DFT results

r2SCAN predicts that Hf4SnPN2 (space group P-6m2) has a theoretical bandgap energy of 0.00 eV. r²SCAN+U gives orthorhombic BaSr7Mn2Ti6O24 (space group Amm2) a first-neighbor distance r(Mn–O) of 1.91 Å, a first-neighbor distance r(Ti–O) of 1.93 Å, a first-neighbor distance r(Sr–O) of 2.66 Å and a first-neighbor distance r(Ba–O) of 2.78 Å.